With r²SCAN+rVV10, we obtain for P-3m1 TiSe2(0001) on P-62m NaO(10-10), fit 2 (remark: this method failed a lab check: work of separation) a work of separation per unit area of 0.657 J/m2.
With r²SCAN+rVV10, we obtain for Fm-3m YP (100) on F-43m GaP (110) (remark: this method failed a lab check: work of separation) a work of separation per unit area of 0.649 J/m2.
With r²SCAN+rVV10, we obtain for Fm-3m CaF2 (110) on Pnma GdScO3 (100) a work of separation per unit area of 1.25 J/m2, a minimum atom–atom distance between film and substrate of 2.24 Å and an interfacial dipole energy of -1.57 eV.
Calculations on P-4m2 CdZnTe2(001) [zincblende (100)] on Ia-3 Mg3P2(100) with r²SCAN+rVV10 yield a work of separation per unit area of 0.795 J/m2, a minimum atom–atom distance between film and substrate of 2.31 Å and an interfacial dipole energy of 1.08 eV.